Simulation summary

According to r²SCAN, SnCd3Te4 (space group I-42m, no. 121) has a formation enthalpy of -0.39 eV/atom.